Simulation summary

Hf6CoAl2 (P-62m) by the Boltzmann equation for a metal (on r2SCAN's electron-phonon coupling, with PBEsol's spin-orbit correction) → mean free path of electrons at 300 K in r2SCAN, with any correction for spin-orbit coupling 1.6 nm, phonon-limited resistivity at 300 K 93.64 μΩ cm, resistivity at 300 K of a square wire 8 nm wide in r2SCAN, with any correction for spin-orbit coupling 46.6 μΩ cm, Drude lifetime of the electrons at 300 K in r2SCAN, with any correction for spin-orbit coupling 4.4 fs, ratio of the highest to the lowest resistivity by direction in r2SCAN, with any correction for spin-orbit coupling 4.95, phonon-limited resistivity at 300 K along the best direction in r2SCAN, with any correction for spin-orbit coupling 43.83 μΩ cm
YTiNi (P4/nmm, no. 129) by Meep, on r2SCAN → wire-grid extinction ratio at 365 nm 30.5 dB, wire-grid transmittance at 365 nm 66 %
Pd6Ag3Te (P21/m, no. 11) by r²SCAN → bulk modulus 136 GPa
CsPN2 (Cmce) by rev-vdW-DF2 → density 4.59 g/cm³, energy above competing phases 12 meV/atom
YMg2Pt (Cmcm, no. 63) by r²SCAN → volume 21.7 Å³ per atom
Li2Cu3Si (R-3m, no. 166) by r²SCAN → formation energy -0.20 eV per atom
CdZr2O5 (Cmcm, no. 63) by HSE06 → volume 14.5 Å³ per atom
NdScGe (I4/mmm, no. 139) by r²SCAN → formation energy -0.84 eV per atom
Ta4FeGe (P4/mcc) by r²SCAN → volume 16.3 Å³ per atom
GaAl2P3 (Imm2, no. 44), (141) surface by r²SCAN → surface energy 1.23 J/m²
La4Ti3O12 (R-3, no. 148) by r2SCAN+rVV10 → density 6.39 g/cm³, energy above competing phases -10 meV/atom, cohesive energy 7.19 eV/atom
ZnSb2F8 (P21/c, no. 14), carriers: electrons by HSE06 → electron mass in HSE06, in the lightest direction 0.845 mₑ, electron mass in HSE06, in the heaviest direction 1.40 mₑ, assured density-of-states mass of the electrons in HSE06 1.59 mₑ, complexity factor of the electrons in HSE06 1.9, assured complexity factor of the electrons in HSE06 1.9, least vertical distance from the electrons' band to the next, near its edge, in HSE06 0.09 eV
K2Sb3S6 (C2/m), wavelength: 633, thickness: 10 by r2SCAN+rVV10 → redness a* 2, yellowness b* -8, chroma C* 8, share of sunlight that a flat surface absorbs 72 %, transmittance of daylight through a film 10 nm thick 62 %, width of the hyperbolic range of photon energy 0.39 eV
BaY2O4 (Pnma) by PBE0 → calculated least direct gap 5.60 eV, density 5.81 g/cm³, energy above competing phases -21 meV/atom
LaHg2Bi (P4/mmm) by r²SCAN → formation energy -0.60 eV per atom
In8SiO14 (Pmc21, no. 26), (010) surface by r²SCAN → work function 5.90 eV